Calculated properties

formula, space group, functional, result
tetragonal Ta₆WRh, "I4/mmm, tetragonal", r2SCAN, mean Bader basin volume V_Bader of Ta 16.4 Å³; mean Bader basin volume V_Bader of W 19.3 Å³; mean Bader basin volume V_Bader of Rh 19.1 Å³
triclinic CmPSe₄, "P1̄, triclinic", r2SCAN+rVV10 shifted to the HSE06 gap, refractive index at 589 nm at 15° to the c axis 2.67; n(589 nm) at 7° from the a axis 2.84; n(589 nm) at 18° from the b axis 2.94
tetragonal Sc₅Mg₄Ti, "P4/mmm, tetragonal", r2SCAN, plasma energy 3.03 eV; √⟨v_F²⟩ 3.26 ×10⁵ m/s; product of resistivity and mean free path 19.1 ×10⁻¹⁶ Ω m²; lowest free-carrier plasma energy 1.24 eV; plasma frequency along the direction where it is highest 3.61 eV; figure of merit ρλ along the optimal transport axis 13.6 ×10⁻¹⁶ Ω m²
Rb2WF7, C2/c, r2SCAN+U, V/N 17.0 Å^3/atom
orthorhombic K₂CdSiO₄, "Pca2₁, orthorhombic", r2SCAN, formation energy from the elements -2.22 eV per atom
tetragonal V₃Cu₂, "I4/mmm, tetragonal", r2SCAN, shear modulus 69.0 GPa; Young's modulus 180 GPa; Poisson's ratio 0.30; density 7.28 g cm⁻³; B 154 GPa; A^U 0.72
PdAu2F8, P21/c, r2SCAN, magnitude of the Pd spin magnetic moment with spin-orbit coupling 1.37 μ_B
hexagonal Sr₃AuGa₃Ge₂, "P6̄2m, hexagonal", r2SCAN, principal EFG component Vzz at the Sr site 2.49 ×10²¹ V/m²; asymmetry parameter of the electric field gradient at Sr 0.54; size of the Sr NMR quadrupolar coupling CQ 18.4 MHz; highest Sr NQR frequency 2.99 MHz; principal EFG component Vzz at the Ga site -4.28 ×10²¹ V/m²; asymmetry parameter of the electric field gradient at Ga 0.02
hexagonal ordered Ti₃In₀.₅Al₀.₅, "P6̄m2, hexagonal", r2SCAN, CIE L* 79; a* value 2; CIELAB yellow-blue coordinate b* 1; C* 2
monoclinic C₁₂H₂₄CaCl₂N₆O₇, "C2, monoclinic", r2SCAN+rVV10, dNN(O–H) 0.97 Å; dNN(N–H) 1.02 Å; dNN(C–H) 1.08 Å; dNN(C–O) 1.25 Å; dNN(C–N) 1.32 Å; NN C–C separation 1.37 Å
Ba2TbWO6, C2/m, r2SCAN+U, formation energy from the elements -3.15 eV per atom
triclinic C₁₄H₂₀Cl₂N₄O₄, "P1̄, triclinic", HSE06, calculated band gap 3.68 eV
monoclinic C₁₆H₂₁BrO, "P2₁, monoclinic", r2SCAN+rVV10, electron effective mass for density of states calculations 8.4 m₀; Nc at room temperature 6.1e+20 cm^-3; ΔE to next CB 0.01 eV; effective mass (holes) 4.9 m₀; valence band DOS mass 5.2 m₀; valence band effective density of states Nv at room temperature 3e+20 cm^-3
tetragonal LaCr₄C₄, "I4/m, tetragonal", r2SCAN, dNN(Cr–C) 1.94 Å; dNN(La–C) 2.74 Å
PrMo6Se8, R-3, r2SCAN, bulk resistivity times mean free path along the axis where the product is largest 93.7 ×10⁻¹⁶ Ω m²
hexagonal Y₃Ir₂PdIn₃, "P6̄2m, hexagonal", r2SCAN, V/N 21.3 Å^3/atom